scalar-relativistic r²SCAN predicts that a neutral Lu atom interacting with a neutral Hg atom in vacuum (lowest-lying electronic state obtained) has an energy gap between the two lowest electronic configurations found at 2.8 Å of 0.33 eV.